RhLaBa2O6 [Fm-3m, #225] by r2SCAN -> net magnetization 0.15 T, P(EF) -100 %
CuAsBr [R-3m, #166] by r2SCAN+rVV10 -> Br 4p-band center vs. EF (occupied states) -3.84 eV
Cu2YLaGe2 [P-3m1, #164] by r2SCAN -> ρ × λ (worst axis) 65.0 ×10⁻¹⁶ Ω m²
Sr2GaAsN [P21/m] by r2SCAN -> n(As 4p) per atom summed over filled states 4.2, As 4p-band center vs. EF (occupied states) -3.11 eV, n(N 2p) per atom summed over filled states 4.6, N 2p-band center vs. EF (occupied states) -2.97 eV
Na2LiCeF8 [P2/m] by HSE06 -> calculated min. direct gap 4.33 eV
Co2OF3 [Cmcm] by r2SCAN+U -> net magnetization 0.18 T
Mn9(PO4)8 [P-1] by r2SCAN+U -> mean Bader charge on manganese atoms 1.81 e, mean Bader charge on phosphorus atoms 3.87 e, mean Bader charge on oxygen atoms -1.48 e
MoScC2 [P63/mmc, #194] by r2SCAN -> mean Bader charge on scandium atoms 1.70 e, mean Bader charge on molybdenum atoms 1.47 e, mean Bader charge on carbon atoms -1.59 e
ZnRh2Fe [Fm-3m, #225] by r2SCAN -> real permittivity ε′ at 633 nm 7.3, optical dielectric constant (imaginary part, 633 nm) 35
SnIn5Pt3 [C2/c, #15] by r2SCAN -> n(Pt 5d) per atom summed over filled states 9.0, Pt 5d-band center vs. EF (occupied states) -3.61 eV, n(In 5s) per atom summed over filled states 1.1, In 5s-band center vs. EF (occupied states) -5.99 eV, n(In 5p) per atom summed over filled states 1.9, In 5p-band center vs. EF (occupied states) -3.70 eV
Al4CuPtSc2 [Amm2, #38] by r2SCAN -> n(Sc 3d) per atom summed over filled states 1.9, Sc 3d-band center vs. EF (occupied states) -2.06 eV, n(Pt 5d) per atom summed over filled states 9.0, Pt 5d-band center vs. EF (occupied states) -4.54 eV, n(Cu 3d) per atom summed over filled states 9.7, Cu 3d-band center vs. EF (occupied states) -4.00 eV
RhSbTe4 [P2/m, #10] by r2SCAN+rVV10 -> width of the energy range where the principal components of Re ε differ in sign 0.00 eV, average imaginary part of the interband relative permittivity (800–2500 nm) 32